Within rev-vdW-DF2, the bond-breaking step SiH(CH3)3* → Si(CH3)3* + H* on silicon-precovered molybdenum (110), 10.7 Si nm⁻² (1.12 nm² cell) (remark: this method missed its lab check on clean surfaces' barriers; the clean surface's value is doubtful) is found to have an energy of the transition state less that on the clean surface, both relative to the gas of -0.03 eV.

Within r2SCAN+rVV10//rev-vdW-DF2, the reaction SiH3CH3* → CH3* + SiH3* on Si-terminated MnP-type RhSi(011) (axes b < a < c) precovered with 4.4 CH2CHCH2 per nm² (1.58 nm² cell) (remark: the same calculation in rev-vdW-DF2 missed its lab check on clean surfaces' barriers; the barrier may be too high, as the path starts above the reactants' lowest state; the layer rearranges into a higher form than its reference, and a lower one may exist; it binds differently on the clean surface) is found to have an energy of the transition state less that on the clean surface, both relative to the gas of 2.48 eV.

the reaction Ru(acac)3* → Ru(CH3C(O)CHC(CH2)O)(acac)2* + H* on Ru(10-15) precovered with 5.9 Si per nm² (1.69 nm² cell, acac: acetylacetonate) was studied in RPBE//rev-vdW-DF2 (remark: it binds differently on the clean surface), where its energy of the transition state less that on the clean surface, both relative to the gas equals 2.57 eV.

Within optB88-vdW//rev-vdW-DF2, HCHO* dissociation into CH2* + O* on the Rh(111) surface at an acac coverage of 1.9 nm⁻² (1.57 nm² cell, acac: acetylacetonate) (remark: the same calculation in rev-vdW-DF2 missed its lab check on clean surfaces' barriers; the clean surface's cell may differ in width) is found to have an energy of the transition state less that on the clean surface, both relative to the gas of -0.04 eV.

Within rev-vdW-DF2, the reaction Rh(PF3)* → Rh* + PF3* on Al/Rh-terminated RhAl(110) precovered with 7.9 P per nm² (1.01 nm² cell) (remark: this method missed its lab check on clean surfaces' barriers; the layer has a lower arrangement that the search missed; the surface itself rearranges; counts from the reactant's rearranged layer; the top may be too high, as its layer is in a higher form than the reactant's; the search may have missed a lower arrangement of the layer; the barrier may be too low, as DFT didn't follow the whole path; it binds differently on the clean surface) is found to have an energy of the transition state less that on the clean surface, both relative to the gas of -0.49 eV.

Within r2SCAN+rVV10//rev-vdW-DF2, the reaction Ni(CO)4* → Ni(CO)3* + CO* on Si-terminated NiSi2(111) precovered with 15.6 Si per nm² (1.15 nm² cell) (remark: the same calculation in rev-vdW-DF2 missed its lab check on clean surfaces' barriers; it binds differently on the clean surface) is found to have an energy of the transition state less that on the clean surface, both relative to the gas of 0.32 eV.

the reaction Si2H6* → SiH3SiH2* + H* on Ni/Si-terminated NiSi(111) precovered with 1.9 (EtCp) per nm² (1.54 nm² cell) was studied in r2SCAN+rVV10//rev-vdW-DF2 (remark: the same calculation in rev-vdW-DF2 missed its lab check on clean surfaces' barriers; it binds differently on the clean surface; the clean surface's cell may differ in width; the clean surface's value is doubtful; the top lies below the separated reactants or products), where its energy of the transition state less that on the clean surface, both relative to the gas equals 0.16 eV.

the elementary step SiH3N(CH3)2* → SiH2N(CH3)2* + H* on the Si termination of TaSi2(10-12) at 7.9 nm⁻² Cl precoverage (1.53 nm² cell) was studied in r2SCAN+rVV10//rev-vdW-DF2 (remark: the same calculation in rev-vdW-DF2 missed its lab check on clean surfaces' barriers; the layer has a lower arrangement that the search missed; the surface itself rearranges; the layer rearranges into a higher form than its reference, and a lower one may exist; may include a further rebuilding of the surface), where its energy of the transition state less that on the clean surface, both relative to the gas equals 1.19 eV.

the reaction SiH3Cl* → SiH2Cl* + H* on Si-terminated NbSi2(10-12) precovered with 13.7 Si per nm² (1.53 nm² cell) was studied in r2SCAN+rVV10//rev-vdW-DF2 (remark: the same calculation in rev-vdW-DF2 missed its lab check on clean surfaces' barriers; the layer has a lower arrangement that the search missed; it binds differently on the clean surface), where its energy of the transition state less that on the clean surface, both relative to the gas equals 1.11 eV.

Within optB88-vdW//rev-vdW-DF2, the C54-TiSi2(111) surface step SiCl4(a) → SiCl3(a) + Cl(a) (Si-terminated, 1.7 C6H6/nm² preadsorbed) (1.82 nm² cell) (remark: the same calculation in rev-vdW-DF2 missed its lab check on clean surfaces' barriers; the clean surface's cell may differ in width) is found to have an energy of the transition state less that on the clean surface, both relative to the gas of -0.29 eV.

the reaction TiCl4* → TiCl3* + Cl* on Al-terminated γ-TiAl(110) precovered with 8.8 Cl per nm² (1.37 nm² cell) was studied in r2SCAN+rVV10//rev-vdW-DF2 (remark: the same calculation in rev-vdW-DF2 missed its lab check on clean surfaces' barriers; the layer has a lower arrangement that the search missed; the surface itself rearranges; the energy of spin polarization is rev-vdW-DF2's; the layer rearranges into a higher form than its reference, and a lower one may exist; the search may have missed a lower arrangement of the layer; may include a further rebuilding of the surface; the layer is metastable; only an estimate, as no saddle converged; the slab's lower magnetic state isn't used; it binds differently on the clean surface), where its energy of the transition state less that on the clean surface, both relative to the gas equals 3.87 eV.

the decomposition of adsorbed Ti(CH3)Cl3 to adsorbed Ti(CH3)Cl2 and adsorbed Cl on aluminum-terminated Al3Ti(110) with 17.1 preadsorbed aluminum atoms per square nanometer (1.4 nm² cell) was studied in optB88-vdW//rev-vdW-DF2 (remark: the same calculation in rev-vdW-DF2 missed its lab check on clean surfaces' barriers; the clean surface was searched harder than the layer; DFT didn't follow the whole path; it binds differently on the clean surface), where its energy of the transition state less that on the clean surface, both relative to the gas equals 1.23 eV.